Simulation summary

r2SCAN run on YCrMoN₄ (space group No. 62) finished: volume = 13 Å³ per atom
r2SCAN run on Hf2Ni3Si4 (space group Cmce) finished: volume = 13 Å³ per atom
r2SCAN run on Ga₂Ge₇ (space group No. 166) finished: volume = 23 Å³ per atom
r2SCAN+rVV10 run on Ge₃Se₄ (space group No. 11) finished: volume = 25 Å³ per atom
r2SCAN run on Zn₃HfO₅ (space group No. 62) finished: volume = 12 Å³ per atom
r2SCAN run on KAgC (space group C2/m), no spin finished: volume = 25 Å³ per atom
r2SCAN+rVV10 run on Nb₃InBi (space group No. 139) finished: volume = 22 Å³ per atom
PBEsol run on Nb₃CrZn₂C (space group No. 227) finished: volume = 14 Å³ per atom
r2SCAN+U run on SrNi₂O₄ (space group No. 11) finished: volume = 12 Å³ per atom
r2SCAN run on FeSi₃ (space group No. 65) finished: volume = 13 Å³ per atom
r2SCAN run on CaHg₂As₂ (space group No. 164) finished: volume = 25 Å³ per atom
PBEsol run on LiCo₃C (space group No. 221) finished: volume = 10 Å³ per atom